{"compound": "ordered In₀.₂₅Ga₀.₂₅Sc₀.₅N", "space_group": "No. 156", "method": "PET-OMAD-S (machine-learned potential)", "average volume per atom [Å³/atom]": 14}